Ru thermal ALD process [RuCl2(CO)3]2/SiH4 on Ru(0001), doses: 10 Pa for 2 s then 100 Pa for 10 s, with 5 s purges
functional: a mean-field microkinetic model on optB88-vdW//rev-vdW-DF2 (worse than guessing on published processes)
remark: this model missed its lab check; the model has no sink for the precursor's carbon, so any that stays limits growth; some by-products' volatility is assumed; unlimited, CVD-like growth from an endless supply of gas
net growth per cycle (GPC) of Ru at 400 °C: 34 atoms/nm²